At the r²SCAN+SOC level, CaYb(CN2)Cl2 [Cm] shows a valence-band spin splitting Δ_v of 11 meV and a SOC-induced conduction-band spin splitting of 2 meV.
According to r²SCAN+SOC, the cesium technetium nitride Cs3TcN3 [C2/m] has a valence-band spin splitting Δ_v of 0.00 meV, a k-linear spin-splitting coefficient of the valence band of 0.00 eV Å, a SOC-induced conduction-band spin splitting of 0.00 meV and a SOC-induced spin-splitting parameter α (conduction band) of 0.00 eV Å.
At the r²SCAN+SOC level, LuCl3 [R-3] shows a valence-band spin splitting Δ_v of 0.00 meV, a k-linear spin-splitting coefficient of the valence band of 0.00 eV Å, a SOC-induced conduction-band spin splitting of 0.00 meV and a SOC-induced spin-splitting parameter α (conduction band) of 0.00 eV Å.
According to r²SCAN+SOC, RbBr2F [P4/mmm] has a valence-band spin splitting Δ_v of 0.00 meV, a k-linear spin-splitting coefficient of the valence band of 0.00 eV Å, a SOC-induced conduction-band spin splitting of 0.00 meV and a SOC-induced spin-splitting parameter α (conduction band) of 0.00 eV Å.
At the r²SCAN+SOC level, the lithium strontium bromide Li4SrBr6 [Cmcm] shows a valence-band spin splitting Δ_v of 0.00 meV, a k-linear spin-splitting coefficient of the valence band of 0.00 eV Å, a SOC-induced conduction-band spin splitting of 0.00 meV and a SOC-induced spin-splitting parameter α (conduction band) of 0.00 eV Å.
At the r²SCAN+SOC level, CaGa2GeO6 [C2/c] shows a valence-band spin splitting Δ_v of 0.00 meV, a k-linear spin-splitting coefficient of the valence band of 0.00 eV Å, a SOC-induced conduction-band spin splitting of 0.00 meV and a SOC-induced spin-splitting parameter α (conduction band) of 0.00 eV Å.
According to r²SCAN+SOC, the lanthanum magnesium aluminum oxide LaMgAl11O19 [P63mc] has a valence-band spin splitting Δ_v of 0.00 meV and a SOC-induced conduction-band spin splitting of 0.00 meV.
At the r²SCAN+SOC level, the lanthanum titanium tantalum oxide LaTiTaO6 [Pna21] shows a valence-band spin splitting Δ_v of 1 meV and a SOC-induced conduction-band spin splitting of 0.00 meV.
At the r²SCAN+SOC level, C11H8Br2N4 [Cc] shows a valence-band spin splitting Δ_v of 0.00 meV and a SOC-induced conduction-band spin splitting of 0.00 meV.
At the r²SCAN+SOC level, the potassium magnesium ruthenium hydride K2MgRuH6 [P-3m1] shows a valence-band spin splitting Δ_v of 0.00 meV, a k-linear spin-splitting coefficient of the valence band of 0.00 eV Å, a SOC-induced conduction-band spin splitting of 0.00 meV and a SOC-induced spin-splitting parameter α (conduction band) of 0.00 eV Å.
At the r²SCAN+SOC level, K3SbS3 [P213] shows a valence-band spin splitting Δ_v of 20 meV, a k-linear spin-splitting coefficient of the valence band of 0.19 eV Å and a SOC-induced conduction-band spin splitting of 20 meV.
At the r²SCAN+SOC level, C20H23N3O7 [P1] shows a valence-band spin splitting Δ_v of 0.00 meV and a SOC-induced conduction-band spin splitting of 0.00 meV.